Relaxed structures from a DFT study of the ligand transfer F* + SiCl(CH3)3 → Cl* + SiF(CH3)3, which hands Cl to a top Al atom (originally bonded to 5 F) on α-AlF3(01-12) at its fivefold site

They can include metastable forms and reference structures, such as a clean host or a free molecule. Learned potentials proposed many of the starting structures, and made any amorphous part.

A slab (Al48C3ClF144H9Si), relaxed in r2SCAN+rVV10 with the first 56 atoms held:
206
Lattice="13.872 0 0 0.5614 13.8607 0 0 0 27.5" pbc="T T F"
F 6.68 0.451 6
F 13.616 0.451 6.001
F 3.353 3.916 6
F 10.285 3.914 6.001
F 6.958 7.379 6.001
F 13.898 7.383 6
F 3.633 10.847 6
F 10.57 10.849 6
F 1.965 0.369 7.363
F 8.901 0.369 7.363
F 3.991 1.794 7.396
F 10.927 1.794 7.397
F 5.574 3.834 7.363
F 12.509 3.834 7.362
F 0.663 5.26 7.395
F 7.6 5.259 7.396
F 2.246 7.3 7.363
F 9.181 7.299 7.362
F 4.272 8.725 7.396
F 11.207 8.725 7.395
F 5.854 10.765 7.363
F 12.791 10.765 7.363
F 0.944 12.19 7.396
F 7.88 12.19 7.396
Al 0.153 0.141 7.579
Al 7.089 0.141 7.579
Al 3.762 3.606 7.579
Al 10.697 3.606 7.58
Al 0.434 7.072 7.579
Al 7.37 7.071 7.579
Al 4.042 10.536 7.579
Al 10.978 10.537 7.579
Al 3.605 0.18 7.966
Al 10.541 0.18 7.967
Al 0.277 3.646 7.966
Al 7.214 3.645 7.967
Al 3.886 7.111 7.966
Al 10.822 7.111 7.965
Al 0.559 10.576 7.966
Al 7.494 10.576 7.966
F 6.93 1.913 8.076
F 13.866 1.913 8.076
F 2.002 3.298 8.083
F 8.938 3.297 8.086
F 3.603 5.378 8.076
F 10.539 5.378 8.075
F 5.611 6.763 8.085
F 12.546 6.763 8.082
F 7.211 8.843 8.075
F 14.147 8.843 8.077
F 2.283 10.227 8.084
F 9.219 10.228 8.083
F 3.883 12.308 8.076
F 10.819 12.308 8.077
F 5.891 13.693 8.084
F 12.827 13.693 8.084
F 4.138 3.341 9.423
F 11.078 3.341 9.422
F 0.812 6.805 9.424
F 7.749 6.8 9.419
F 4.42 10.268 9.421
F 11.358 10.264 9.422
F 1.098 13.732 9.416
F 8.01 13.753 9.46
F 3.311 0.611 9.616
F 10.229 0.606 9.612
F 6.901 4.052 9.62
F 13.836 4.073 9.614
F 3.57 7.537 9.614
F 10.509 7.537 9.614
F 7.182 10.995 9.615
F 14.117 10.999 9.616
F 5.468 0.603 10.945
F 12.398 0.597 10.864
F 0.669 2.02 10.873
F 7.603 2.008 10.943
F 2.126 4.066 10.878
F 9.065 4.06 10.875
F 4.273 5.484 10.878
F 11.213 5.483 10.877
F 5.736 7.528 10.876
F 12.675 7.53 10.877
F 0.948 8.947 10.885
F 7.884 8.939 10.871
F 2.41 10.994 10.878
F 9.348 10.985 10.881
F 4.559 12.411 10.875
F 11.504 12.404 10.866
Al 0.275 0.279 11.128
Al 3.879 3.743 11.139
Al 10.816 3.74 11.139
Al 0.553 7.207 11.14
Al 7.489 7.203 11.134
Al 4.164 10.673 11.136
Al 11.1 10.672 11.138
Al 7.218 0.267 11.223
Al 3.747 0.282 11.349
Al 10.685 0.274 11.34
Al 4.023 7.212 11.349
Al 10.961 7.21 11.348
Al 7.633 10.666 11.348
Al 0.415 3.746 11.351
Al 7.351 3.741 11.357
Al 0.697 10.677 11.35
F 3.487 2.047 11.615
F 10.436 2.039 11.609
F 5.593 3.43 11.619
F 12.535 3.423 11.612
F 7.1 5.509 11.605
F 14.037 5.51 11.617
F 2.269 6.888 11.613
F 9.208 6.886 11.61
F 3.772 8.975 11.614
F 10.714 8.974 11.618
F 5.877 10.342 11.61
F 12.817 10.351 11.615
F 7.382 12.415 11.63
F 14.321 12.441 11.613
F 2.551 13.816 11.594
F 9.51 13.791 11.612
F 13.845 0.751 12.859
F 3.565 4.221 12.872
F 10.516 4.223 12.871
F 7.179 7.662 12.872
F 14.118 7.671 12.88
F 3.855 11.139 12.874
F 10.796 11.145 12.879
F 6.983 0.669 12.982
F 11.653 13.834 13.049
F 0.797 3.474 13.075
F 7.749 3.511 13.072
F 4.408 6.938 13.07
F 11.359 6.945 13.068
F 1.088 10.405 13.071
F 8.02 10.351 13.062
F 4.67 13.854 13.061
F 11.212 2.138 14.286
F 9.11 0.631 14.43
F 2.123 0.652 14.379
F 4.269 2.156 14.391
F 5.723 4.131 14.423
F 0.928 5.608 14.425
F 7.885 5.611 14.442
F 2.393 7.563 14.43
F 9.338 7.57 14.396
F 4.539 9.073 14.406
F 11.493 9.082 14.425
F 6.003 11.018 14.439
F 12.949 11.044 14.419
F 1.25 12.539 14.407
F 8.158 12.477 14.365
Al 0.392 0.415 14.5
Al 3.985 3.889 14.514
Al 10.92 3.87 14.518
F 12.664 4.087 14.458
Al 0.65 7.347 14.529
Al 7.594 7.342 14.518
Al 4.259 10.813 14.521
Al 11.208 10.824 14.526
Al 7.357 0.358 14.729
Al 3.879 0.403 14.877
Al 10.847 0.418 14.872
Al 0.56 3.855 14.924
Al 7.49 3.855 14.905
Al 4.162 7.329 14.91
Al 11.095 7.328 14.905
Al 0.841 10.798 14.909
Al 7.782 10.779 14.885
F 12.635 0.061 15.032
F 5.629 0.069 15.061
F 0.252 2.049 15.135
F 7.158 2.094 15.085
F 9.3 3.546 15.093
F 2.36 3.555 15.093
F 3.846 5.532 15.134
F 10.791 5.525 15.115
F 5.963 7.022 15.09
F 12.895 7.027 15.106
F 0.525 8.997 15.132
F 7.472 8.98 15.133
F 2.636 10.476 15.101
F 9.588 10.485 15.104
F 4.114 12.456 15.132
F 11.087 12.474 15.158
F 7.699 0.032 16.505
F 3.553 0.845 16.457
F 0.297 4.267 16.513
F 7.207 4.259 16.5
F 10.785 7.734 16.488
F 3.884 7.753 16.495
F 7.502 11.149 16.492
F 0.551 11.227 16.491
Cl 10.714 1.113 16.914
H 4.966 0.068 17.959
H 6.113 12.251 18.029
H 7.062 2.402 18.162
Si 7.985 13.824 18.218
H 9.043 11.629 18.376
C 6.248 13.256 18.425
H 10.258 12.92 18.553
H 8.706 2.028 18.678
C 7.667 1.71 18.752
C 9.243 12.612 18.804
H 6.026 13.231 19.497
H 7.353 1.809 19.795
H 9.178 12.524 19.892
